Simulation summary

1. ScIrO4 [P21/c]: r2SCAN meta-GGA rms atomic displacement of scandium per Cartesian direction at 298 K 0.071 Å, rms atomic displacement of iridium per Cartesian direction at 298 K 0.051 Å, rms atomic displacement of oxygen per Cartesian direction at 298 K 0.076 Å
2. Ag4MnGe2S7 [Cc]: r2SCAN meta-GGA rms atomic displacement of silver per Cartesian direction at 298 K 0.192 Å, rms atomic displacement of manganese per Cartesian direction at 298 K 0.136 Å, rms atomic displacement of germanium per Cartesian direction at 298 K 0.110 Å, rms atomic displacement of sulfur per Cartesian direction at 298 K 0.131 Å
3. NiTi3S6 [R-3]: r2SCAN meta-GGA rms atomic displacement of nickel per Cartesian direction at 298 K 0.095 Å, rms atomic displacement of titanium per Cartesian direction at 298 K 0.086 Å, rms atomic displacement of sulfur per Cartesian direction at 298 K 0.077 Å
4. InGeTe3 [P-31m]: r2SCAN+rVV10 rms atomic displacement of indium per Cartesian direction at 298 K 0.140 Å, rms atomic displacement of germanium per Cartesian direction at 298 K 0.118 Å, rms atomic displacement of tellurium per Cartesian direction at 298 K 0.125 Å
5. BaNdCuO2(BO3) [P4bm]: r2SCAN meta-GGA rms atomic displacement of barium per Cartesian direction at 298 K 0.084 Å, rms atomic displacement of neodymium per Cartesian direction at 298 K 0.065 Å, rms atomic displacement of copper per Cartesian direction at 298 K 0.070 Å, rms atomic displacement of boron per Cartesian direction at 298 K 0.074 Å, rms atomic displacement of oxygen per Cartesian direction at 298 K 0.092 Å
6. PdAl2 [Fm-3m]: r2SCAN meta-GGA rms atomic displacement of palladium per Cartesian direction at 298 K 0.084 Å, rms atomic displacement of aluminum per Cartesian direction at 298 K 0.090 Å
7. Fr2LiCeBr6 [Fm-3m]: r2SCAN+U rms atomic displacement of francium per Cartesian direction at 298 K 0.191 Å, rms atomic displacement of lithium per Cartesian direction at 298 K 0.206 Å, rms atomic displacement of cerium per Cartesian direction at 298 K 0.125 Å, rms atomic displacement of bromine per Cartesian direction at 298 K 0.185 Å
8. CaP6N12H4 [Cmce]: r2SCAN meta-GGA rms atomic displacement of calcium per Cartesian direction at 298 K 0.084 Å, rms atomic displacement of phosphorus per Cartesian direction at 298 K 0.060 Å, rms atomic displacement of nitrogen per Cartesian direction at 298 K 0.078 Å, rms atomic displacement of hydrogen per Cartesian direction at 298 K 0.167 Å